* Sr7AgZr8(BO3)16 (space group P-1, No. 2): r2SCAN0 ρ 4.16 g/cm³, ΔE vs. competing phases 24 meV atom⁻¹
* MgRuO4 (space group P2/c): DFT-r2SCAN ρ 4.91 g/cm³, ΔE vs. competing phases 42 meV atom⁻¹, cohesive energy 4.82 eV atom⁻¹
* Ba3Ge5 (space group Cmcm, No. 63): DFT (LDA) ρ 5.99 g/cm³, ΔE vs. competing phases -14 meV atom⁻¹, N(EF) 0.42 per eV per atom
* Cu3TaS4 (space group I-42m): DFT-r2SCAN ρ 5.55 g/cm³, ΔE vs. competing phases 59 meV atom⁻¹, cohesive energy 4.59 eV atom⁻¹
* Zr4Cu3 (space group I4/mmm, No. 139): DFT-r2SCAN ρ 7.24 g/cm³, ΔE vs. competing phases 29 meV atom⁻¹, cohesive energy 5.03 eV atom⁻¹, N(EF) 0.65 per eV per atom
* RbScS2 (space group P63/mmc): DFT-r2SCAN ρ 3.32 g/cm³, ΔE vs. competing phases -44 meV atom⁻¹, cohesive energy 4.65 eV atom⁻¹
* Ni(OH)F (space group R3m, No. 160): r2SCAN+U+rVV10 ρ 4.08 g/cm³, ΔE vs. competing phases 17 meV atom⁻¹
* Li2Pd5Te (space group I4/mmm, No. 139): DFT-r2SCAN ρ 9.28 g/cm³, ΔE vs. competing phases 23 meV atom⁻¹, cohesive energy 3.69 eV atom⁻¹, N(EF) 0.28 per eV per atom
* Au6Zn8Sn (space group R-3, No. 148): DFT-r2SCAN ρ 11.30 g/cm³, ΔE vs. competing phases 28 meV atom⁻¹, cohesive energy 2.52 eV atom⁻¹, N(EF) 0.24 per eV per atom
* Bi2TiO5 (space group Cmc21, No. 36): DFT-PBEsol ρ 7.51 g/cm³, ΔE vs. competing phases 19 meV atom⁻¹
* Y2AuZn16 (space group R3m, No. 160): DFT-r2SCAN ρ 7.94 g/cm³, ΔE vs. competing phases -4 meV atom⁻¹, cohesive energy 2.15 eV atom⁻¹, N(EF) 0.26 per eV per atom
* chalcopyrite BeSnAs2: DFT-r2SCAN ρ 5.18 g/cm³, ΔE vs. competing phases -73 meV atom⁻¹, cohesive energy 3.45 eV atom⁻¹
* Cs4SiTe4 (space group P-43n): r2SCAN+rVV10 ρ 4.16 g/cm³, ΔE vs. competing phases -10 meV atom⁻¹, cohesive energy 3.04 eV atom⁻¹
* Ag4PbZn7In4Te16 (space group I-4, No. 82): HSEsol ρ 5.97 g/cm³, ΔE vs. competing phases 42 meV atom⁻¹
* Sb2TeSe2 (space group R3m, No. 160): r2SCAN+rVV10 ρ 6.03 g/cm³, ΔE vs. competing phases 10 meV atom⁻¹, cohesive energy 2.91 eV atom⁻¹
* Bi8PdSi7O28 (space group P1, No. 1): DFT-r2SCAN ρ 6.63 g/cm³, ΔE vs. competing phases 95 meV atom⁻¹, cohesive energy 5.08 eV atom⁻¹
* GaAl2As3 (space group Cc): DFT-r2SCAN ρ 4.22 g/cm³, ΔE vs. competing phases 3 meV atom⁻¹, cohesive energy 3.67 eV atom⁻¹
* CaFeO2 (space group P-421m, No. 113): r2SCAN+U ρ 4.15 g/cm³, ΔE vs. competing phases 34 meV atom⁻¹
* Nd2O2(O2) (space group C2/m, No. 12): DFT-r2SCAN ρ 6.69 g/cm³, ΔE vs. competing phases -58 meV atom⁻¹
* Au2GeTe2Se (space group Cmc21, No. 36): r2SCAN+rVV10 ρ 7.88 g/cm³, ΔE vs. competing phases 161 meV atom⁻¹, cohesive energy 3.21 eV atom⁻¹, N(EF) 0.06 per eV per atom
* Y3C2 (space group Fddd): r2SCAN+rVV10 ρ 4.76 g/cm³, ΔE vs. competing phases 23 meV atom⁻¹, cohesive energy 6.11 eV atom⁻¹, N(EF) 0.03 per eV per atom
* TiIr2 (space group I41/amd, No. 141): DFT-r2SCAN ρ 16.48 g/cm³, ΔE vs. competing phases 3 meV atom⁻¹, cohesive energy 7.16 eV atom⁻¹, N(EF) 0.62 per eV per atom
* ScTeSe (space group Cmcm): r2SCAN+rVV10 ρ 5.26 g/cm³, ΔE vs. competing phases 68 meV atom⁻¹, cohesive energy 4.57 eV atom⁻¹, N(EF) 0.20 per eV per atom
* Hf3ZnC2 (space group P63/mmc, No. 194): r2SCAN+rVV10 ρ 11.58 g/cm³, ΔE vs. competing phases 58 meV atom⁻¹, cohesive energy 7.01 eV atom⁻¹, N(EF) 0.27 per eV per atom
* Sc3CuO (space group Pm-3m): r2SCAN+rVV10 ρ 4.45 g/cm³, ΔE vs. competing phases 107 meV atom⁻¹, cohesive energy 5.32 eV atom⁻¹, N(EF) 0.74 per eV per atom
* PbHfS3 (space group Pnma, No. 62): r2SCAN+rVV10 ρ 6.81 g/cm³, ΔE vs. competing phases -17 meV atom⁻¹, cohesive energy 5.17 eV atom⁻¹; vs measured: density = 6.84 g/cm³ (orthorhombic, X-ray density)
* Co3Sn2S2 (space group R-3m): DFT-r2SCAN ρ 7.36 g/cm³, ΔE vs. competing phases 20 meV atom⁻¹, cohesive energy 4.09 eV atom⁻¹, N(EF) 0.25 per eV per atom; vs measured: density = 7.29 g/cm³ (rhombohedral, 123 K, calculated from X-ray cell)
* pyrite-type CuSe2: DFT-r2SCAN ρ 6.38 g/cm³, ΔE vs. competing phases 9 meV atom⁻¹, cohesive energy 3.11 eV atom⁻¹, N(EF) 0.57 per eV per atom
* CaCu2S2 (space group P-3m1, No. 164): DFT-r2SCAN ρ 4.49 g/cm³, ΔE vs. competing phases 17 meV atom⁻¹, cohesive energy 4.26 eV atom⁻¹
* MgZn2Te3 (space group Cc, No. 9): r2SCAN+rVV10 ρ 4.99 g/cm³, ΔE vs. competing phases 15 meV atom⁻¹, cohesive energy 2.80 eV atom⁻¹
* ScZr2Sb (space group I-4, No. 82): DFT-r2SCAN ρ 6.22 g/cm³, ΔE vs. competing phases 22 meV atom⁻¹, cohesive energy 5.10 eV atom⁻¹, N(EF) 0.78 per eV per atom
* Ba2P2S5 (space group Pca21): r2SCAN+rVV10 ρ 3.55 g/cm³, ΔE vs. competing phases 86 meV atom⁻¹, cohesive energy 4.35 eV atom⁻¹